SCAN predicts that a sheet of Ga2TeSe (remark: doubtful) has an ionization potential of 5.20 eV. rev-vdW-DF2 predicts that In substituting for Ge in GeSb2Se2Te2 (R3m) (1 in 4) has a substitution energy of -0.40 eV.